First-principles data

compound & space group & theory & CIELAB lightness L* & CIELAB a* & color parameter b* & CIELAB chroma C* \\
\hline
RhNiSe4 & P2/m, #10 & r2SCAN+rVV10 & 80 & 0.00 & 5 & 5 \\
WV2CsO8 & P-3m1, #164 & r2SCAN+U & 33 & -1 & -14 & 14 \\
YMg2Cu4 & I4/mmm & r²SCAN & 81 & 10 & 2 & 10 \\
IrRh6Sc & Fm-3m, #225 & r²SCAN & 91 & -2 & 7 & 7 \\
Ag2YCa & P4/mmm, #123 & r²SCAN & 73 & -6 & 11 & 13 \\
BaCu2Al & P63/mmc & r²SCAN & 83 & -4 & 23 & 23 \\
InBi5 & Cmmm & r2SCAN+rVV10 & 90 & 1 & 2 & 2 \\
RuMoHf2 & P4/mmm, #123 & r²SCAN & 78 & -2 & 3 & 4 \\
BaPd3Cu2 & P6/mmm & r²SCAN & 79 & 0.00 & -2 & 2 \\
RuB2-type osmium diboride & - & r²SCAN & 79 & -7 & 9 & 12 \\
RuCo2Mo & P4/mmm, #123 & r²SCAN & 86 & -1 & 0.00 & 1 \\
AlPd6Sc5 & Immm, #71 & r²SCAN & 69 & 8 & 16 & 18 \\
Y4CTe2S & P2/m, #10 & r²SCAN & 62 & 0.00 & 5 & 5 \\
fluorite-type Sn2Pt & Fm-3m, #225 & r²SCAN & 82 & -1 & 0.00 & 1 \\
Hf4CN3 & Pm-3m, #221 & r²SCAN & 92 & -10 & 33 & 35 \\
Pt2RuNb & P4/mmm, #123 & r²SCAN & 84 & 0.00 & 1 & 1 \\
Sc3HfPt2 & Pmc21 & r²SCAN & 75 & -1 & 8 & 8 \\
AlMoV & Cmcm, #63 & r²SCAN & 79 & 2 & -1 & 2 \\
MnPd2Ag & P4/mmm & r²SCAN & 82 & -1 & -1 & 1 \\
SrPtCuAs2 & P4/nmm & r²SCAN & 65 & 14 & 8 & 16 \\
kappa-Mo4Zr9B & - & r²SCAN & 81 & 0.00 & 0.00 & 1 \\
Al2Pd9Sc & P4/mmm, #123 & r²SCAN & 82 & -4 & -3 & 5 \\
Al2GaY & Cmcm, #63 & r²SCAN & 79 & 1 & -2 & 3 \\
Al4Ir3NiLa2 & P-4m2, #115 & r²SCAN & 77 & 0.00 & -4 & 4 \\